DFT results

According to r2SCAN, Mn₄Fe₂Ga₃ in P-3m1, No. 164 has a shear modulus of 43 GPa and a Young's modulus of 113 GPa.